Simulation summary

bare W(110) surface, surface W atom (bonded to 10 W, and to N of the adsorbate; 0.1 Å above the adsorbate-free surface's top heavy atom; one of 4 alike) beside reacted Ta(NMe2)5 (split into C8H24N4Ta (on W) and C2H6N (on W)), at a coverage of 0.88/nm²
functional: r²SCAN on r²SCAN+rVV10 geometries
remark: other products may be lower
initial-state Bader charge of W (no core hole): 0.20 e
final-state partial charge on W from Bader analysis, including the charge of the core hole: -0.37 e
full span of initial-state W 4f7/2 XPS shifts within the set of like atoms (highest − lowest): 0.06 eV